Within HSE06-D3(BJ) on r2SCAN+rVV10 geometries, monolayer WSe2 on a polar monolayer of α-In2Se3-type In2S3 (2×2 on √3×√3 cells, rotated by 30°, the polar layer strained to fit, the polar layer's dipole away from WSe2, which lies on its sixfold side) (remark: not checked against measurements) is found to have an electrostatic potential difference (top vacuum minus bottom vacuum) of -1.538 V.

Within optB86b-vdW, monolayer HfSe2 on a polar monolayer of α-In2Se3-type In2S3 (1×1 on 1×1 cells, the polar layer strained to fit, the polar layer's dipole away from HfSe2, which lies on its sixfold side) (remark: not checked against measurements; rough, as the gap is nearly or fully closed) is found to have an electrostatic potential difference (top vacuum minus bottom vacuum) of -1.367 V.